In$_2$AlNP$_2$ (P3m1, #156), neutral nitrogen on the phosphorus site ($\mathrm{N_{P}}$) (next to 1 Al and 3 In), 24-site supercell, all Δμ = 0 relative to the elemental phases by DFT (LDA) (remark: doubtful: it includes the strain energy of another functional's geometry) -> formation energy -0.61 eV
ordered Sn$_{0.2}$Si$_{0.8}$C (P3m1, #156), neutral silicon vacancy ($\mathrm{V_{Si}}$) (site 3 of 4), 30-site supercell, all Δμ = 0 relative to the elemental phases by LAK (remark: doubtful: it includes the strain energy of another functional's geometry) -> formation energy 7.28 eV
Ga$_4$Al$_3$As$_7$ (R3m, #160), neutral gallium vacancy ($\mathrm{V_{Ga}}$) (site 3 of 4), 56-site supercell, all Δμ = 0 relative to the elemental phases by DFT-PBEsol (remark: doubtful) -> formation energy 3.16 eV
rutile VO2 (P42/mnm), neutral O vacancy, 24-atom cell, O-rich by DFT-PBEsol -> formation energy 3.91 eV
ZrHfN2 (P4/mmm), neutral N vacancy (next to 4 Hf and 2 Zr), 32-atom cell, from the pure elements by DFT (LDA) (remark: doubtful: it includes the strain energy of another functional's geometry) -> formation energy 4.55 eV
γ-TiCu (P4/nmm, #129), neutral titanium vacancy ($\mathrm{V_{Ti}}$), 32-atom supercell, Ti-rich conditions by DFT-PBE -> formation energy 2.78 eV
TiTaAl$_4$ (Amm2, #38), neutral hydrogen at an interstitial site ($\mathrm{H_{i}}$), 36-site supercell, all Δμ = 0 relative to the elemental phases by optB88-vdW (remark: doubtful: it includes the strain energy of another functional's geometry) -> formation energy 0.47 eV
IrRh$_2$Al$_3$ (Cmmm, #65), neutral carbon at an interstitial site ($\mathrm{C_{i}}$), 24-site supercell, all Δμ = 0 relative to the elemental phases by DFT-PBE (remark: doubtful: it includes the strain energy of another functional's geometry) -> formation energy 5.07 eV
MoWSSe$_3$ (P3m1, #156), neutral selenium vacancy ($\mathrm{V_{Se}}$) (site 3 of 3), 24-site supercell, all Δμ = 0 relative to the elemental phases by PBE+D3(BJ) -> formation energy 3.03 eV
Sc$_2$O$_2$Se (I4/mmm, #139), neutral interstitial selenium ($\mathrm{Se_{i}}$), 25-site supercell, all Δμ = 0 relative to the elemental phases by SevenNet-0 (machine-learned potential) -> formation energy 0.49 eV
HfNbS$_4$ (P$\bar{3}$m1, #164), neutral niobium vacancy ($\mathrm{V_{Nb}}$), 24-site supercell, all Δμ = 0 relative to the elemental phases by DFT-r2SCAN (remark: doubtful: it includes the strain energy of another functional's geometry) -> formation energy 4.94 eV
Re$_2$AlB$_2$ (Cmmm, #65), neutral boron vacancy ($\mathrm{V_{B}}$), 25-site supercell, all Δμ = 0 relative to the elemental phases by PET-OMAD-S (machine-learned potential) -> formation energy -0.68 eV
low-temperature lithium arsenate, neutral oxygen vacancy ($\mathrm{V_{O}}$) (site 3 of 3), 32-site supercell, all Δμ = 0 relative to the elemental phases by DFT-r2SCAN -> formation energy 3.44 eV
ordered Cd$_{0.5}$Zn$_{0.5}$S (R3m, #160), neutral interstitial cadmium ($\mathrm{Cd_{i}}$), 28-site supercell, all Δμ = 0 relative to the elemental phases by DFT-PBEsol -> formation energy 2.71 eV
Bi$_2$Sb$_2$S$_3$Te$_3$, neutral tellurium vacancy ($\mathrm{V_{Te}}$) (site 2 of 3) in a sheet, 20-site supercell, all Δμ = 0 relative to the elemental phases by DFT-PBE -> formation energy 1.63 eV
MoVS$_2$Se$_2$ (P3m1, #156), neutral selenium vacancy ($\mathrm{Vac_{Se}}$) (next to 3 V), 24-site supercell, all Δμ = 0 relative to the elemental phases by DFT (LDA) (remark: doubtful: it includes the strain energy of another functional's geometry) -> formation energy 1.68 eV
Pt$_2$Al$_3$ (P$\bar{3}$m1, #164), neutral platinum vacancy ($\mathrm{V_{Pt}}$), 30-atom supercell, Al-rich conditions by PET-OMat-S (machine-learned potential) -> formation energy 0.57 eV
ordered ZnS$_{0.5}$Se$_{0.5}$ (P$\bar{4}$m2, #115), neutral interstitial zinc ($\mathrm{Zn_{i}}$), 32-site supercell, all Δμ = 0 relative to the elemental phases by DFT (LDA) (remark: doubtful: it includes the strain energy of another functional's geometry) -> formation energy 2.62 eV
CuPt-ordered GaP$_{0.5}$As$_{0.5}$ (R3m, #160), neutral phosphorus on the arsenic site ($\mathrm{P_{As}}$), 28-site supercell, all Δμ = 0 relative to the elemental phases by DFT-PBE -> formation energy -0.18 eV
MoReS$_2$Te$_2$ (Imm2, #44), neutral tellurium vacancy ($\mathrm{V_{Te}}$) (next to 1 Mo and 2 Re), 24-site supercell, all Δμ = 0 relative to the elemental phases by DFT-PBEsol -> formation energy 2.37 eV
Cd$_2$MgZnS$_3$Te (Pm, #6), neutral cadmium vacancy ($\mathrm{V_{Cd}}$) (next to 3 S and 1 Te), 32-site supercell, all Δμ = 0 relative to the elemental phases by r2SCAN+D4 (remark: doubtful: it includes the strain energy of another functional's geometry) -> formation energy 3.84 eV
Ruddlesden–Popper Sr$_3$Ir$_2$O$_7$ (Ccce, #68), neutral iridium vacancy ($\mathrm{V_{Ir}}$), 48-site supercell, all Δμ = 0 relative to the elemental phases by DFT-r2SCAN -> formation energy 1.92 eV
Sc2GaAlO6 (R3), neutral O vacancy (site 2 of 2), 40-atom cell, from the pure elements by MACE-MPA-0 (machine-learned potential) -> formation energy 5.68 eV
SnGeSi (P3m1), neutral O interstitial, 24-atom cell, from the pure elements by DFT-r2SCAN -> formation energy -2.07 eV